DFT results

| crystal | symmetry | theory | remark | effective mass of electrons [mₑ] |
|---|---|---|---|---|
| tetragonal Cs2SiCl4Br2 | No. 139 | DFT (LDA) | - | 0.61 |
| Ga2AlPAs2 | I-4m2 | DFT-r2SCAN | doubtful | 0.33 |
| CsRb2TlCl4 | I4/mmm | DFT-PBEsol | - | 0.71 |
| trigonal Sn2CaS3 | No. 164 | MS0 | - | 0.25 |
| SrCdO2 | R-3m | PBEsol+D3(BJ) | - | 0.25 |
| monoclinic LuInRb2S4 | No. 10 | SCAN | - | 0.40 |
| monoclinic Cu3NaO2 | No. 3 | DFT-HSE06 | - | 1.11 |
| trigonal Al2InNP2 | No. 156 | MN15-L | - | 0.13 |
| tetragonal SnTiS4 | No. 82 | DFT (LDA) | - | 0.60 |
| monoclinic ordered Al0.75Ga0.25O | No. 5 | DFT-r2SCAN | doubtful | 0.86 |
| monoclinic VAlO4 | No. 13 | DFT (LDA) | - | 1.86 |
| SrInClBr2 | P21/m | DFT (LDA) | - | 0.99 |